Simulation summary

Task: estimate the r2SCAN result for yttrium orthoscandate (YScO3) [C2/m].
Answer: formation energy -3.73 eV atom⁻¹